anatase titanium dioxide, titanium-site copper (Cu_Ti), charge -1, spin 1, about D2d symmetry, nucleus: Cu with 6 O at 1.96 to 1.99 Å, part of the defect and with the most spin by PBEsol on HSE06 geometries (remark: transition-metal guests' couplings missed their lab check; the orbital term is left out, and may be large) → axial ⁶³Cu hyperfine coupling b (A∥ = a + 2b) -0.90 MHz
α-quartz silica, copper interstitial (Cu_i), charge 0, spin 1/2, about C2 symmetry, nucleus: Cu with 2 O at 2.15 to 2.16 Å and 1 Si at 2.33 Å, part of the defect and with the most spin by hybrid DFT (HSE06) (remark: transition-metal guests' couplings missed their lab check; this charge is never the stable one; the orbital term is left out, and may be large) → axial ⁶³Cu hyperfine coupling b (A∥ = a + 2b) 26.3 MHz
monoclinic zirconia, zirconium-site copper (Cu_Zr), charge -2, spin 1/2, about C1 symmetry, nucleus: Cu with 4 O at 1.91 to 2.10 Å, part of the defect and with the most spin by DD-PBE0 on HSE06 geometries (remark: transition-metal guests' couplings missed their lab check; the orbital term is left out, and may be large) → axial ⁶³Cu hyperfine coupling b (A∥ = a + 2b) -279 MHz
zinc oxide, copper-fluorine pair (Cu_Zn–F_O), charge +1, spin 1/2, about Cs symmetry, nucleus: Cu with 3 O at 1.87 to 1.90 Å, part of the defect and with the most spin by DD-PBE0 on HSE06 geometries (remark: transition-metal guests' couplings missed their lab check; the orbital term is left out, and may be large) → axial ⁶³Cu hyperfine coupling b (A∥ = a + 2b) -276 MHz
gallium nitride, gallium-site copper (Cu_Ga), charge 0, spin 1, about Cs symmetry, nucleus: Cu with 4 N at 1.96 to 1.99 Å, part of the defect and with the most spin by DD-PBE0 on HSE06 geometries (remark: transition-metal guests' couplings missed their lab check; the orbital term is left out, and may be large) → axial ⁶³Cu hyperfine coupling b (A∥ = a + 2b) 44.0 MHz
monoclinic gallium oxide, gallium-site copper (Cu_Ga), charge -1, spin 1/2, on the Ga site with 6 O at a mean 2.00 Å, about C1 symmetry, nucleus: Cu with 6 O at 1.95 to 2.25 Å, part of the defect and with the most spin by DD-PBE0 on HSE06 geometries (remark: transition-metal guests' couplings missed their lab check; the orbital term is left out, and may be large) → axial ⁶³Cu hyperfine coupling b (A∥ = a + 2b) 304 MHz
sinoite (disilicon dinitride oxide), silicon-site copper (Cu_Si), charge -2, spin 1/2, about C1 symmetry, nucleus: Cu with 1 O at 1.85 Å and 3 N at 1.89 to 2.02 Å, part of the defect and with the most spin by r²SCAN on HSE06 geometries (remark: transition-metal guests' couplings missed their lab check; the orbital term is left out, and may be large) → axial ⁶³Cu hyperfine coupling b (A∥ = a + 2b) 212 MHz
tetragonal strontium titanate (space group I4/mcm), titanium-site copper (Cu_Ti), charge -1, spin 1, about C1 symmetry, nucleus: Cu with 6 O at 1.97 to 2.00 Å, part of the defect and with the most spin by DD-PBE0 on HSE06 geometries (remark: transition-metal guests' couplings missed their lab check; some of the distortion may be the host's own; the orbital term is left out, and may be large) → axial ⁶³Cu hyperfine coupling b (A∥ = a + 2b) -1.03 MHz